{"formula": "unsupported 6-cation-layer ZrO2 (001) slab cleaved from the tetragonal P42/nmc phase", "case": "planes indexed in a 3.6 × 3.6 × 5.2 Å lattice, strained by -1.5% along both in-plane axes, bare surfaces", "xc": "r2SCAN+rVV10", "remark": "not checked against measurements", "mean cation Bader charge in cation layer 1 (counted from the surface, mean of both faces) [e]": 2.60, "mean cation Bader charge in cation layer 2 (counted from the surface, mean of both faces) [e]": 2.67, "mean cation Bader charge in cation layer 3 (counted from the surface, mean of both faces) [e]": 2.67}
{"formula": "polar orthorhombic (Pca21) ZrO2 with Ti on 18.8% of the cation sites", "case": "stress-free, one quasi-random Zr26Ti6O64 cell, uniform polarization reversal with oxygen crossing the cation planes, through Pbcm", "xc": "PBEsol", "remark": "not checked against measurements", "switching barrier [meV per formula unit]": 91.3, "energy of the reversed state relative to the start, with the dopants left in place [meV per formula unit]": -1.5, "spontaneous polarization (half the charge switched along c) [μC/cm²]": 70.6}
{"formula": "adsorbate-free Cu(111)", "case": "surface Cu atom (bonded to 9 Cu, and to I of the adsorbate; level with the adsorbate-free surface's top heavy atom; one of 9 alike) beside reacted SiI4 (split into ISi (on Cu) and 3 × I (on Cu)), θ = 1.14 nm⁻²", "xc": "RPBE ΔSCF on r2SCAN+rVV10 geometries", "remark": "its lab check passed, but had no case like this; other products may be lower", "core-level Cu 2p3/2 binding energy (from the Fermi level, calibrated to one measured line) [eV]": 932.70, "core-level Cu 2p3/2 binding-energy shift (relative to the substrate's own line) [eV]": -0.11}
{"formula": "an isolated pair of neutral Ti and Au atoms", "case": "lowest electronic state found, positive if the Au end is positive", "xc": "scalar-relativistic r2SCAN", "dipole moment (0.7 Å apart) [D]": -3.19, "dipole moment (0.8 Å apart) [D]": -2.83, "dipole moment (0.9 Å apart) [D]": -3.03, "dipole moment (1 Å apart) [D]": -3.49, "dipole moment (1.1 Å apart) [D]": -3.97, "dipole moment (1.2 Å apart) [D]": -4.36}
{"formula": "polar orthorhombic ZrO2 (Pca2₁) with N on 3.12% of anion sites, charge-compensated by vacancies on 1.56% of O sites", "case": "stress-free Zr32O61N2 supercell, uniform polarization switching through the Pbcm phase, oxygen passing through the cation planes", "xc": "r2SCAN+rVV10", "volume per cation site (at the transition state) [Å³]": 33.36, "calculated band gap (at the transition state) [eV]": 3.07}
{"formula": "TiN(111), with a full layer of O in the places of the next N, and H on one O in three", "case": "reaction H2 → H* + H*, 0.93 nm² cell", "xc": "optB88-vdW//r2SCAN+rVV10", "remark": "r2SCAN+rVV10 missed its lab check on barriers", "activation barrier (from the adsorbed state) [eV]": 2.81, "transition-state energy (relative to the separated reactants) [eV]": 2.70}
{"formula": "perovskite SrTiO3 with 7 Zr for Ti in 8 formula units", "case": "one quasi-random cell, stress-free", "xc": "r2SCAN+rVV10", "remark": "not checked against measurements", "energy relative to 0.125 perovskite SrTiO3 + 0.875 perovskite SrZrO3 [meV per formula unit]": 44.2}
{"formula": "low-k organosilicate glass (SiCOH) with a 1:3 CH3:Si ratio (Si30C10O55H30 supercell)", "case": "reaction Si-CH3 + H2 → Si-H + CH4 of one molecule with one Si-CH3 bond, single typical site: bond length 1.84 Å, Si under attack with 3 O and 1 C neighbors, departing C with 3 H and 1 Si neighbors and angles to the bond of 111°, 111° and 111°", "xc": "PBE0-D3(BJ) on r2SCAN+rVV10 geometries", "remark": "the same calculation in r2SCAN+rVV10 missed its lab check on reaction energies; the glass is a bond-switching model", "reaction energy (from the free gas and the empty glass, with the by-product removed to the gas, negative if favourable) [eV]": 0.01}
{"formula": "H⁻ formation from gaseous H2NO by electron-induced ion-pair dissociation, leaving HNO⁺", "xc": "B2GP-PLYP-D3(BJ)//ωB97X-D3(BJ)", "remark": "not checked against measurements", "thermochemical threshold energy at 0 K [eV]": 12.24}
{"formula": "gaseous Ga2(NEt2)2(tBu)Cl3", "case": "from the crystal with space group P21/c, 4 formula units per primitive cell", "xc": "rev-vdW-DF2", "dipole moment [D]": 3.39, "mean Ga-Cl bond length [Å]": 2.189, "mean Ga-C bond length [Å]": 2.007, "mean Ga-N bond length [Å]": 2.031}
{"formula": "lone Zn adatom on suspended monolayer graphene with a Stone-Wales defect", "case": "at its landing site", "xc": "r2SCAN+rVV10", "Bader charge of Zn [e]": 0.03, "Hirshfeld moment of Zn [μB]": 0.00, "net spin moment [μB]": 0, "shortest Zn-C distance [Å]": 3.39}
{"formula": "gas-phase dissociation SnH2(PMe3)⁺ → SnH2⁺ (as loosely held pieces) + PMe3", "xc": "ωB97M-V//ωB97X-D3(BJ)", "remark": "not checked against measurements", "dissociation energy at 0 K [eV]": 2.06}
{"formula": "non-crystalline In-Zn oxide of metal composition In:Zn = 1:3", "case": "O atom (bonded to 2 In and 2 Zn at 1.98 to 2.20 Å), sample 1, generated by quenching, no defect introduced", "xc": "HSE06 on r2SCAN geometries", "remark": "such values missed their lab check; a learned potential made the glass", "quadrupole coupling C_Q of ¹⁷O [MHz]": 2.28}
{"formula": "zinc-blende GaAs", "sg": "F-43m", "case": "Cl on As's site, neutral, Cl relaxed off the site", "xc": "HSE06", "distance from Cl to Ga (the 2 nearest Ga among the neighbors of Cl and of its starting site) [Å]": 2.41, "distance from Cl to Ga (the 3rd to 4th nearest Ga among the neighbors of Cl and of its starting site) [Å]": 2.96}
{"formula": "Cu2O(100) with bridging OH at an areal density of 5.6/nm², standing in for copper's native oxide", "case": "reaction Hf(OiPr)4 → Hf(OiPr)3* + OiPr* (with further changes of bonds; Hf(OiPr)4 = tetraisopropoxohafnium), 1.43 nm² surface unit cell", "xc": "r2SCAN+rVV10", "remark": "crowded by its periodic images", "Hf-O distance at the transition state (a bond that the reaction forms) [Å]": 2.04, "O-Cu distance at the transition state (a bond that the reaction forms) [Å]": 1.84, "Hf-O distance at the transition state (a bond that the reaction breaks) [Å]": 3.10, "lower bound on the transition state's imaginary frequency [cm-1]": 34}
{"formula": "MoP", "sg": "P-6m2, No. 187", "case": "Al diffusion via vacancies, replacing phosphorus, with a phosphorus-site vacancy as its partner", "xc": "r2SCAN", "Bader charge of Al (at the transition state) [e]": 1.53, "magnetic moment of Al (at the transition state) [μB]": 0.0, "relaxation volume (at the transition state) [Å³]": 0.0, "shortest Al-Mo distance (at the transition state) [Å]": 2.53, "shortest Al-P distance (at the transition state) [Å]": 3.08}
{"formula": "adsorbed MoOI2 on Si-terminated Mo5Si3(110)", "xc": "optB88-vdW//rev-vdW-DF2", "remark": "the same calculation in rev-vdW-DF2 missed its lab check on binding energies", "harmonic free energy of adsorption at 10 Pa (200 °C) [eV]": -3.06, "harmonic free energy of adsorption at 10 Pa (300 °C) [eV]": -2.73, "harmonic free energy of adsorption at 10 Pa (400 °C) [eV]": -2.41}
{"formula": "anatase (TiO2)", "case": "Nb dopant on a Ti site", "xc": "HSE06", "distance from the Nb atom to its nearest neighbour, O (charge +1) [Å]": 1.94, "displacement of the Nb atom from the lattice site (charge +1) [Å]": 0.00}
{"formula": "the gas-phase dissociation W(NtBu)(NMe2)2 → W(NMe2)2 + NtBu", "xc": "PBE0-D3(BJ)//ωB97X-D3(BJ)", "remark": "not checked against measurements; a ground state's spin is unsure", "bond dissociation energy at 0 K [eV]": 5.72}
{"formula": "amorphous SiO_x (x = 1.5) in a supercell of composition Si44O66", "case": "reaction Si-O + H2O → Si-OH + H-O of one molecule with one Si-O bond, at one 1.64 Å bond picked for a low transition state, with the attacked Si bonded to 3 O and 1 Si, and the leaving O to 2 Si at an angle of 141° to the bond, before the molecule comes", "xc": "r2SCAN+rVV10", "remark": "the glass is a bond-switching model", "Bader charge of the attacked Si [e]": 2.45, "Bader charge of the leaving O [e]": -1.63}
{"formula": "free-standing (011) slab of monoclinic (P21/c) Hf0.5Zr0.5O2 with 8 cation layers", "case": "Hf and Zr planes interleaved one by one, +3% applied biaxial strain, both faces bare", "xc": "PBEsol on r2SCAN+rVV10 geometries", "remark": "not checked against measurements", "surface energy (mean of both faces, relative to the equally strained crystal) [J/m2]": 1.43, "energy relative to the bulk monoclinic (P21/c) phase without strain [meV per cation]": 503.7, "energy of the equally strained crystal that it was cut from relative to the bulk monoclinic (P21/c) phase without strain [meV per cation]": 58.2, "magnitude of the difference between its faces' vacuum levels [eV]": 0.07}
{"formula": "AlN", "case": "Pt dopant on an Al site, 1E20 defects/cm3 of charge -3, Pt relaxes away from the ideal site, no phonon scattering by carriers, direction-averaged", "xc": "PBEsol (partly with r2SCAN force constants) + T-matrix and Boltzmann transport", "remark": "the same calculation in r2SCAN missed its lab check on dopants that give free carriers; the defect's scattering is probably a little low", "lattice thermal conductivity at 200 K [W/(m K)]": 80.3, "lattice thermal conductivity at 400 K [W/(m K)]": 61.2, "lattice thermal conductivity at 600 K [W/(m K)]": 49.1}
{"formula": "amorphous SiO2 after drying, with 1.4 free OH/nm² and exposed, strained Si centers", "case": "surface O atom (bonded to Si, and to O of the adsorbate; 0.5 Å below the adsorbate-free surface's top heavy atom) beside adsorbed atomic O, θ = 0.69 nm⁻²", "xc": "HSE06 ΔSCF on r2SCAN+rVV10 geometries", "remark": "its lab check passed, but had no case like this; one small patch, and a learned potential made the glass; the surface is metastable, as it has a lower form; a bond of the surface opens; less sure, as electrons probably drifted into a level that the hole pulls down", "core-level O 1s binding energy (from the vacuum level of the adsorbate-free surface, calibrated to one measured line) [eV]": 539.59, "core-level O 1s binding-energy shift (relative to the substrate's own line) [eV]": 1.43}
{"formula": "a-GeS2", "case": "reaction S-S + HF → S-F + H-S of one molecule with one S-S bond, at one 2.02 Å bond picked for a low product and as typical, with the attacked S bonded to 1 S and 1 Ge, and the leaving S to 1 S and 1 Ge at an angle of 105° to the bond", "xc": "rev-vdW-DF2 on r2SCAN+rVV10 geometries", "remark": "the same calculation in r2SCAN+rVV10 missed its lab check on reaction energies; a learned potential made the glass", "reaction energy (from the free gas and the empty glass, negative if favourable) [eV]": 0.82}
{"formula": "H_O in a-InGaZnO4 (cooling rate 270 K/ps)", "case": "Ga–H configuration (1.58 Å), 2.78 Å between H and the closest O, charge state q = +1", "xc": "r2SCAN", "remark": "a learned potential made the glass; this method's wavenumbers just missed their lab check", "highest harmonic wavenumber of H [cm-1]": 1825, "Bader charge of H [e]": -0.42}
{"formula": "bare Ru(0001) substrate", "case": "ordered monolayer of the thiol C12H10S (R-SH → RS* + ½ H2, R = biphenyl-4-yl), molecular coverage 3.17 nm⁻², 1 per periodic cell", "xc": "r2SCAN+rVV10 on rev-vdW-DF2 geometries", "remark": "not checked against measurements", "reaction energy per molecule (from the uncoated surface and the gas, negative if favourable) [eV]": -3.03, "work function of the uncoated surface [eV]": 5.17}
{"formula": "Ge in place of one Mo atom 4.6 Å below the Si-terminated hexagonal MoSi2(10-11) surface", "xc": "RPBE on rescaled rev-vdW-DF2 geometries", "remark": "the same calculation in rev-vdW-DF2 missed its lab check on pure metals", "substitution energy (Ge taken from solid Ge, Mo returned to solid Mo) [eV]": 4.56}
{"formula": "rock-salt TaC", "sg": "Fm-3m", "case": "vanadium (V, which isn't a vacancy) on Ta's site", "xc": "PBEsol", "remark": "not checked against measurements", "isotropic principal value of the elastic dipole (positive if it expands the crystal) [eV]": -7.4}
{"formula": "amorphous SiC:H dielectric whose H atomic fraction is 42% (represented by Si40C44H60)", "case": "reaction Si-Si + H2 → Si-H + H-Si of one molecule with one Si-Si bond, at one 2.29 Å bond picked for a low transition state, with the attacked Si bonded to 2 C and 2 Si, and the leaving Si to 1 H, 2 C and 1 Si at angles of 94°, 107° and 116° to the bond", "xc": "rev-vdW-DF2 on r2SCAN+rVV10 geometries", "remark": "not checked against measurements; the glass is a bond-switching model", "energy of the molecule beside the bond before it reacts (relative to the free gas and the empty glass) [eV]": 0.15}
{"formula": "dissociation of adsorbed SiOH into adsorbed OH and Si on Mo(321)", "xc": "optB88-vdW//rev-vdW-DF2", "remark": "the same calculation in rev-vdW-DF2 missed its lab check", "activation barrier from the adsorbed reactant [eV]": 0.11}
{"formula": "gaseous AlMe(OAc)", "case": "name: (acetato)(methyl)aluminium", "xc": "ωB97M-V//ωB97X-D3(BJ)", "Al 3p share of the orbital emptied by vertical ionization [%]": 39, "Al 3s share of the orbital emptied by vertical ionization [%]": 33, "C 2p share of the orbital emptied by vertical ionization [%]": 12, "O 2p share of the orbital emptied by vertical ionization [%]": 4, "share of the orbital emptied by vertical ionization that lies outside the free atoms' occupied shells [%]": 7, "root-mean-square radius of the orbital emptied by vertical ionization [Å]": 1.8}
{"formula": "amorphous Ga-Zn oxide (Ga:Zn = 2:1)", "case": "Ga atom (bonded to 5 O; to 4 O without the defect; 3.74 Å from the defect) at interstitial H (charge -1; as H on metal; nearest metals Ga at 1.7 Å, Ga at 1.8 Å, Ga at 3.2 Å, Ga at 3.3 Å and Ga at 3.6 Å)", "xc": "r2SCAN", "remark": "not checked against measurements; a learned potential made the glass; usually not the lowest form at this charge; includes a lasting rearrangement of the glass; without the cell's charged background, about 0.2 eV higher per unit of positive charge; with the core hole its sign may differ", "initial-state Ga 1s binding-energy shift (relative to its element's mean in the defect-free film) [eV]": -0.04, "initial-state Ga 1s binding-energy shift (relative to the same atom without the defect) [eV]": -0.60}